{"formula": "surface-bound N2 on aluminum-terminated NiAl(100)", "xc": "optB88-vdW//rev-vdW-DF2", "remark": "the same calculation in rev-vdW-DF2 missed its lab check on binding energies", "free energy of adsorption with harmonic vibrational contributions at 200 °C and 10 Pa [eV]": 0.12, "free energy of adsorption with harmonic vibrational contributions at 300 °C and 10 Pa [eV]": 0.37, "free energy of adsorption with harmonic vibrational contributions at 400 °C and 10 Pa [eV]": 0.62}